Computed values

According to EAM (force field), ordered W0.5Mo0.5 (R3, no. 146) (under uniaxial strain of -0.5% in the [1-100] direction) has an E(ε) − E(0) of 0.385 meV atom⁻¹ and a longitudinal stress in uniaxial tension (+) or compression (−) of -1.493 GPa.
At the PBE level, Ru2PtNiGe4 (Pm, no. 6) ((001)-plane biaxial strain: -0.8%) shows an E(ε) − E(0) of 1.613 meV atom⁻¹ and a half-trace of the in-plane stress tensor (compression negative) of -2.036 GPa.